Formula & Symmetry & Theory & Result \\
\hline
Na$_{3}$PtSc$_{3}$O$_{8}$ & R$\bar{3}$m & r²SCAN & magnitude of C$_{Q}$(Sc) 18.1 MHz; highest pure quadrupole resonance frequency of scandium 3.88 MHz \\
shandite-type Co$_{3}$InSnS$_{2}$ & - & HSE06 & calculated min. direct gap 0.83 eV; calculated E$_{g}$^SOC 0.62 eV; calculated smallest same-k valence-to-conduction gap with SOC 0.68 eV \\
Sr$_{6}$N$_{3}$I$_{2}$Cl & P$\bar{3}$m1 & r²SCAN & electronic band gap at the r2SCAN level without SOC 2.22 eV \\
Nb$_{5}$N$_{6}$ & P6$_{3}$/mcm & r²SCAN & Re(ε) at 633 nm 6.2; imaginary dielectric function ε$_{2}$(633 nm) 18 \\
CaAgAlF$_{6}$ & P$\bar{3}$1c & r2SCAN shifted to the HSE06 gap & n$_{o}$(589 nm) 1.47; RI at 589 nm (along c) 1.45 \\
Cr2UVO8 & Cmmm & r2SCAN+U & average electron effective mass 1.70 m_e \\
Ba$_{2}$InBi$_{2}$ & Cmc2$_{1}$ & HSE06 & calculated E$_{g}$^SOC 0.00 eV \\
Co2Pd9Pt & P4/mmm & r²SCAN & magnitude of the Co spin magnetic moment with spin-orbit coupling 2.32 μB; magnitude of the Pt spin magnetic moment with spin-orbit coupling 0.24 μB; net spin moment with SOC 7.50 μB per formula unit \\
Ti$_{5}$PdIn$_{4}$ & P4/mmm & r²SCAN & magnetic moment 0.00 Bohr magnetons per atom \\
YAcBi$_{2}$O$_{6}$ & R3 & r2SCAN with spin–orbit coupling & SOC-induced valence-band spin splitting 85 meV; conduction band spin-splitting energy 330 meV; conduction-band spin-splitting constant α 1.3 eV Å \\
C$_{11}$H$_{12}$ClN$_{3}$S$_{2}$ & P$\bar{1}$ & r2SCAN+rVV10 & m$_{e}$* at 14° from [10$\bar{1}$] 2.3 m_e; electron effective mass at 15° from the normal to the ac plane 11 m_e; m$_{e}$* at 10° from [101] 17 m_e \\
V2CoIr2CuAl2 & P-4m2 & r²SCAN & mean atoms-in-molecules (AIM) charge on V 1.21 e; mean atoms-in-molecules (AIM) charge on Co -0.42 e; mean atoms-in-molecules (AIM) charge on Ir -2.81 e; mean atoms-in-molecules (AIM) charge on Cu -0.43 e; mean atoms-in-molecules (AIM) charge on Al 2.03 e \\
InGaHfF$_{6}$ & C2 & r²SCAN & K 8.3 GPa \\
TiV$_{3}$O$_{8}$ & Cc & r2SCAN+U shifted to the HSE06 gap & refractive index in the long-wavelength limit 2.36; ion-clamped dielectric constant 5.55; index of refraction n for 589 nm light 2.61; static electronic birefringence 0.131; Δn at 589 nm 0.172; absorption threshold for vertical transitions at α = 1 μm⁻¹ 2.35 eV \\
K$_{2}$TlAcO$_{4}$ & P2/m & r²SCAN & average volume per atom 17.9 Å³/atom \\
Th$_{5}$Ge$_{4}$As & I4/m & r²SCAN & Re(ε) at 633 nm 7.2; imaginary dielectric function ε$_{2}$(633 nm) 12 \\